Calculated properties

| formula | space group | method | remark | B/G | longitudinal wave velocity [km/s] | transverse sound velocity [km/s] | average speed of sound [km/s] | characteristic Debye temperature Θ [K] | minimum lattice thermal conductivity κ_min [W/m·K] |
|---|---|---|---|---|---|---|---|---|---|
| Zn2PdSr2P3 | P6_3/mmc, hexagonal | DFT (r2SCAN) | metallic, and in good metals electrons carry most of the heat | 1.76 | 5.14 | 2.92 | 3.25 | 350 | 0.80 |
| VCr2S4 | C2/m, monoclinic | DFT (r2SCAN) | - | 1.39 | 6.27 | 3.80 | 4.20 | 488 | 1.2 |
| C26H20B2Cl2N4O4 | P-1, triclinic | r2SCAN+rVV10 | - | 2.56 | 3.68 | 1.86 | 2.09 | 288 | 0.88 |
| Pt9CrTi2 | P4/mmm, tetragonal | DFT (r2SCAN) | metallic, and in good metals electrons carry most of the heat | 2.29 | 4.73 | 2.48 | 2.78 | 335 | 0.89 |
| IrMgP | P2_1/c, monoclinic | DFT (r2SCAN) | metallic, and in good metals electrons carry most of the heat | 1.91 | 4.78 | 2.66 | 2.96 | 354 | 0.91 |
| SnFeF4 | P-1, triclinic | r2SCAN+U | - | 1.72 | 3.78 | 2.16 | 2.40 | 297 | 0.78 |
| PdNi2Hf2 | P4/mbm, tetragonal | DFT (r2SCAN) | metallic, and in good metals electrons carry most of the heat | 2.73 | 4.55 | 2.26 | 2.53 | 302 | 0.81 |
| ordered Hf0.25Zr0.75Zn | P4/mmm, tetragonal | DFT (r2SCAN) | metallic, and in good metals electrons carry most of the heat | 2.20 | 4.81 | 2.56 | 2.86 | 324 | 0.80 |
| Al2Au4Ca3 | C2/m, monoclinic | DFT (r2SCAN) | metallic, and in good metals electrons carry most of the heat | 2.88 | 3.50 | 1.71 | 1.92 | 203 | 0.49 |
| Li4ZrF8 | Pnma | DFT (r2SCAN) | - | 1.70 | 5.91 | 3.39 | 3.76 | 523 | 1.5 |
| NiCa2Si | R3m, rhombohedral | r2SCAN+rVV10 | metallic, and in good metals electrons carry most of the heat | 2.26 | 4.53 | 2.39 | 2.67 | 268 | 0.59 |
| Ti5FeZn4 | P4/mmm | DFT (r2SCAN) | metallic, and in good metals electrons carry most of the heat | 2.25 | 5.59 | 2.95 | 3.30 | 398 | 1.1 |